PbSrRb2F6 (space group P21/c) was studied in r2SCAN+U, where its volume per atom equals 20.5 Å³ per atom.
NiLa2CaO6 (space group P21/c) was studied in r2SCAN meta-GGA, where its volume per atom equals 12.8 Å³ per atom.
Within optB86b-vdW, InS2 (space group P-3m1) is found to have a volume per atom of 20.8 Å³ per atom.
Within r2SCAN meta-GGA, Zr5CN4 (space group P63/mmc) is found to have a volume per atom of 12.3 Å³ per atom.
Within r2SCAN meta-GGA, MgPt3Cu2 (space group Cmmm) is found to have a volume per atom of 14.1 Å³ per atom.
NbRbTe2 (space group P63/mmc) was studied in r2SCAN+rVV10, where its volume per atom equals 29.2 Å³ per atom.
Al3CuAs2Se2 (space group P-4m2) was studied in r2SCAN meta-GGA, where its volume per atom equals 22.2 Å³ per atom.
SnNi2Co15 (space group P4/nmm) was studied in r2SCAN meta-GGA, where its volume per atom equals 11.3 Å³ per atom.